Calculated properties

compound	case	method	remark	result
amorphous mixed oxide of indium, gallium and zinc in the atomic proportions 3:1:2	O atom (bonded to 2 In and 2 Zn; 3.76 Å from the defect) at an O vacancy (charge 0; the missing O was bonded to 3 In; nearest metals In at 1.3 Å, In at 1.9 Å, In at 2.6 Å, In at 3.6 Å and Zn at 3.8 Å)	HSE06 on r2SCAN geometries	such values missed their lab check; a learned potential made the glass	quadrupole coupling C_Q of ¹⁷O 2.58 MHz
amorphous InGaZnO4 with a low mass density of 4.75 g cm⁻³	O atom (bonded to 1 In, 1 Ga and 2 Zn at 1.91 to 2.14 Å), defect-free, melt-quenched sample 2	r2SCAN	such values missed their lab check; a learned potential made the glass; the sign means little, as η is near 1	quadrupole coupling C_Q of ¹⁷O -1.35 MHz; field-gradient asymmetry η 0.97
amorphous In-Ga-Zn oxide (In:Ga:Zn = 1:4:1)	O atom (bonded to 1 In and 2 Ga; 3.11 Å from the defect) at an O vacancy holding one H (charge -1; as H on metal; the missing O was bonded to 1 In and 2 Ga; nearest metals Ga at 1.7 Å, In at 1.8 Å, Ga at 2.3 Å, Ga at 3.2 Å and Ga at 3.3 Å)	r2SCAN	such values missed their lab check; a learned potential made the glass; metals trap two of the electrons, and in HSE06 such forms are almost never as stable as charge +1	quadrupole coupling C_Q of ¹⁷O 3.96 MHz; field-gradient asymmetry η 0.15
amorphous In-Ga-Zn oxide (In:Ga:Zn = 2:1:2)	O atom (bonded to 1 In, 1 Ga and 1 Zn; to 1 In, 2 Ga and 1 Zn without the defect; 1.58 Å from the defect) at an O vacancy holding two H (charge +2; as one H on metal and a hydroxyl; the missing O was bonded to 2 In, 1 Ga and 1 Zn; nearest metals Zn at 1.9 Å, In at 2.2 Å, Ga at 2.4 Å, In at 2.6 Å and Zn at 3.2 Å)	r2SCAN	such values missed their lab check; a learned potential made the glass	quadrupole coupling C_Q of ¹⁷O -3.48 MHz; field-gradient asymmetry η 0.53
amorphous mixed oxide of indium, gallium and zinc in the atomic proportions 1:3:2	O atom (bonded to 3 In and 1 Zn; 3.20 Å from the defect) at an O vacancy (charge 0; the missing O was bonded to 1 In and 2 Ga; nearest metals Ga at 1.5 Å, Ga at 1.6 Å, In at 2.7 Å, Zn at 3.3 Å and In at 3.5 Å)	HSE06 on r2SCAN geometries	such values missed their lab check; a learned potential made the glass	quadrupole coupling C_Q of ¹⁷O -2.97 MHz
amorphous ternary oxide containing indium and zinc in a mole ratio of 1 to 1	O atom (bonded to 4 In; 2.49 Å from the defect) at an O vacancy holding two H (charge 0; as two H on metals; the missing O was bonded to 4 In; nearest metals In at 2.1 Å, In at 2.2 Å, In at 2.2 Å, In at 2.3 Å and Zn at 3.5 Å)	r2SCAN	such values missed their lab check; a learned potential made the glass	quadrupole coupling C_Q of ¹⁷O -1.37 MHz; field-gradient asymmetry η 0.56
amorphous mixed oxide of indium, gallium and zinc in the atomic proportions 3:2:1	O atom (bonded to 2 Ga and 2 Zn at 1.90 to 2.05 Å), defect-free, melt-quenched sample 2	LAK on r2SCAN geometries	such values missed their lab check; a learned potential made the glass	quadrupole coupling C_Q of ¹⁷O 2.55 MHz
amorphous mixed oxide of indium, gallium and zinc in the atomic proportions 10:1:1	O atom (bonded to 2 In and 1 Ga at 1.92 to 2.11 Å), defect-free, melt-quenched sample 2	HSE06 on r2SCAN geometries	such values missed their lab check; a learned potential made the glass	quadrupole coupling C_Q of ¹⁷O 3.55 MHz
amorphous ternary oxide containing indium and gallium in a mole ratio of 1 to 1	O atom (bonded to 3 In at 2.02 to 2.16 Å), defect-free, melt-quenched sample 1	r2SCAN with semicore states	such values missed their lab check; a learned potential made the glass	quadrupole coupling C_Q of ¹⁷O 6.21 MHz
amorphous In-Ga-Zn oxide (In:Ga:Zn = 1:1:2)	O atom (bonded to 1 Ga and 2 Zn; 2.86 Å from the defect) at an O vacancy holding two H (charge 0; as two H on metals; the missing O was bonded to 2 In and 2 Zn; nearest metals Zn at 1.8 Å, In at 2.2 Å, In at 2.4 Å, Zn at 3.0 Å and Ga at 3.4 Å)	LAK on r2SCAN geometries	such values missed their lab check; a learned potential made the glass	quadrupole coupling C_Q of ¹⁷O 4.77 MHz
amorphous Ga-Zn oxide (Ga:Zn = 1:2)	O atom (bonded to 3 Ga; 2.84 Å from the defect) at interstitial H (charge +1; as a hydroxyl; nearest metals Zn at 2.3 Å, Ga at 2.4 Å, Ga at 2.8 Å, Zn at 3.0 Å and Zn at 3.1 Å)	HSE06 on r2SCAN geometries	such values missed their lab check; a learned potential made the glass; includes a lasting rearrangement of the glass	quadrupole coupling C_Q of ¹⁷O 4.82 MHz
amorphous In-Ga-Zn oxide (In:Ga:Zn = 3:1:1)	O atom (bonded to 2 In and 2 Zn at 1.94 to 2.36 Å), defect-free, quenched sample 4	r2SCAN	such values missed their lab check; a learned potential made the glass	quadrupole coupling C_Q of ¹⁷O -4.78 MHz; field-gradient asymmetry η 0.50
amorphous mixed oxide of indium, gallium and zinc in the atomic proportions 2:3:1	O atom (bonded to 2 In and 1 Ga; 3.88 Å from the defect) at interstitial H (charge -1; as a hydroxyl; nearest metals Ga at 2.3 Å, Ga at 2.4 Å, Ga at 2.5 Å, In at 2.5 Å and In at 2.8 Å)	HSE06 on r2SCAN geometries	such values missed their lab check; a learned potential made the glass; it may ionize in a larger cell; metals trap two of the electrons, and in HSE06 such forms are almost never as stable as charge +1	quadrupole coupling C_Q of ¹⁷O 5.20 MHz
amorphous mixed oxide of indium, gallium and zinc in the atomic proportions 1:1:4	O atom (bonded to 1 In, 1 Ga and 1 Zn; 3.83 Å from the defect) at interstitial H (charge +1; as a hydroxyl; nearest metals Ga at 2.4 Å, Zn at 2.6 Å, In at 2.6 Å, Ga at 3.1 Å and Ga at 3.5 Å)	r2SCAN	such values missed their lab check; a learned potential made the glass	quadrupole coupling C_Q of ¹⁷O 4.67 MHz; field-gradient asymmetry η 0.79
amorphous In-Ga-Zn oxide (In:Ga:Zn = 2:2:1)	O atom (bonded to 2 In and 1 Ga; 3.22 Å from the defect) at interstitial H (charge -1; as a hydroxyl; nearest metals Ga at 2.3 Å, In at 2.7 Å, Ga at 2.9 Å, In at 2.9 Å and Ga at 2.9 Å)	LAK on r2SCAN geometries	such values missed their lab check; a learned potential made the glass; metals trap two of the electrons, and in HSE06 such forms are almost never as stable as charge +1	quadrupole coupling C_Q of ¹⁷O -2.45 MHz
amorphous mixed oxide of indium, gallium and zinc in the atomic proportions 1:3:6	O atom (bonded to 1 In, 1 Ga and 2 Zn at 1.85 to 2.35 Å), defect-free, melt-quenched sample 1	LAK on r2SCAN geometries	such values missed their lab check; a learned potential made the glass	quadrupole coupling C_Q of ¹⁷O -2.73 MHz
am-In2O3	O atom (bonded to 4 In; 3.90 Å from the defect) at an O vacancy holding one H (charge -1; as H on metal; the missing O was bonded to 3 In; nearest metals In at 1.4 Å, In at 1.9 Å, In at 2.3 Å, In at 3.1 Å and In at 3.8 Å)	LAK on r2SCAN geometries	such values missed their lab check; a learned potential made the glass; metals trap two of the electrons, and in HSE06 such forms are almost never as stable as charge +1	quadrupole coupling C_Q of ¹⁷O 2.39 MHz
amorphous ternary oxide containing indium and gallium in a mole ratio of 1 to 2	O atom (bonded to 2 In and 2 Ga at 1.97 to 2.28 Å), defect-free, melt-quenched sample 1	r2SCAN with semicore states	such values missed their lab check; a learned potential made the glass	quadrupole coupling C_Q of ¹⁷O 1.50 MHz
amorphous ternary oxide containing indium and gallium in a mole ratio of 2 to 1	O atom (bonded to 1 In and 2 Ga; 2.73 Å from the defect) at an O vacancy holding one H (charge +1; as H on metal; the missing O was bonded to 1 In and 2 Ga; nearest metals Ga at 2.1 Å, Ga at 2.5 Å, In at 3.1 Å, Ga at 3.2 Å and Ga at 3.6 Å)	r2SCAN	such values missed their lab check; a learned potential made the glass	quadrupole coupling C_Q of ¹⁷O 4.53 MHz; field-gradient asymmetry η 0.44
amorphous mixed oxide of indium, gallium and zinc in the atomic proportions 5:1:3	O atom (bonded to 2 In and 1 Zn; 3.02 Å from the defect) at an O vacancy holding two H (charge 0; as two H on metals; the missing O was bonded to 3 In and 1 Zn; nearest metals In at 1.9 Å, In at 2.5 Å, In at 2.5 Å, Zn at 2.6 Å and In at 3.6 Å)	r2SCAN	such values missed their lab check; a learned potential made the glass	quadrupole coupling C_Q of ¹⁷O 4.63 MHz; field-gradient asymmetry η 0.36
amorphous In-Ga-Zn oxide (In:Ga:Zn = 4:2:3)	O atom (bonded to 2 In and 2 Ga; to 1 In and 2 Ga without the defect; 3.23 Å from the defect) at an O vacancy holding one H (charge -1; as H on metal; the missing O was bonded to 2 In and 1 Zn; nearest metals In at 1.7 Å, In at 2.1 Å, Zn at 2.1 Å, In at 3.4 Å and In at 3.5 Å)	LAK on r2SCAN geometries	such values missed their lab check; a learned potential made the glass; metals trap two of the electrons, and in HSE06 such forms are almost never as stable as charge +1; the sign means little, as η is near 1	quadrupole coupling C_Q of ¹⁷O -2.82 MHz
amorphous ternary oxide containing indium and gallium in a mole ratio of 1 to 5	O atom (of a hydroxyl; neighbours Ga at 1.87 Å (which has 5 O), In at 2.19 Å (5 O); H at 0.978 Å; 0.98 Å from the defect) at interstitial H (charge +1; as a hydroxyl; nearest metals Ga at 2.4 Å, Ga at 2.5 Å, In at 2.7 Å, Ga at 2.8 Å and Ga at 3.0 Å)	HSE06 on r2SCAN geometries	such values missed their lab check; a learned potential made the glass	quadrupole coupling C_Q of ¹⁷O 6.45 MHz; field-gradient asymmetry η 0.72
amorphous In-Zn oxide (In:Zn = 5:1)	O atom (bonded to 4 In; 2.85 Å from the defect) at interstitial H (charge -1; as H on metal; nearest metals In at 1.9 Å, In at 1.9 Å, Zn at 2.8 Å, Zn at 2.9 Å and In at 3.1 Å)	r2SCAN	such values missed their lab check; a learned potential made the glass; usually not the lowest form at this charge; includes a lasting rearrangement of the glass	quadrupole coupling C_Q of ¹⁷O 1.49 MHz; field-gradient asymmetry η 0.43
amorphous mixed oxide of indium, gallium and zinc in the atomic proportions 2:1:1	O atom (bonded to 2 In and 1 Zn at 1.91 to 2.09 Å), defect-free, melt-quenched sample 7	r2SCAN	such values missed their lab check; a learned potential made the glass	quadrupole coupling C_Q of ¹⁷O 4.38 MHz; field-gradient asymmetry η 0.40